| compound | space group | case | method | remark | result |
|---|---|---|---|---|---|
| SiCl4 adsorbed on α-quartz SiO2(0001) with 9.7 F per nm² | - | coverage 0.70 per nm², intact | ωB97M-V//r²SCAN+rVV10 | not checked against measurements | binding energy to the surface (negative if bound) -0.31 eV |
| Ti | P63/mmc | substitutional Sn solute on the Ti site at the (0001) deformation fault (I2) | r²SCAN | this method probably overstates the magnetism | nearest-neighbour distance of Sn at the site closest to the fault plane 2.933 Å; shortest interatomic distance to Sn at a site far from the fault 2.912 Å; V_rel (far from the fault) 3.3 Å3 |
| monoclinic (P21/c) Hf0.5Zr0.5O2 with Ga on 18.8% of the cation sites and compensating vacancies on 4.69% of the O sites | - | stress-free, one quasi-random Hf13Zr13Ga6O61 cell | r²SCAN+rVV10 | - | Ga effective coordination number 4.7; average bond distance of Ga to its bonded neighbors 1.943 Å; Hf effective coordination number 6.3; average bond distance of Hf to its bonded neighbors 2.105 Å; Zr effective coordination number 6.5; average bond distance of Zr to its bonded neighbors 2.133 Å |
| an isolated pair of neutral K and Lu atoms | - | lowest electronic state found, relative to the separate atoms | scalar-relativistic r²SCAN | not checked against measurements | energy relative to the separated atoms at R = 2.2 Å 2.229 eV; energy relative to the separated atoms at R = 2.4 Å 1.143 eV; energy relative to the separated atoms at R = 2.6 Å 0.516 eV; energy relative to the separated atoms at R = 2.8 Å 0.154 eV; energy relative to the separated atoms at R = 3 Å -0.034 eV; energy relative to the separated atoms at R = 3.25 Å -0.103 eV |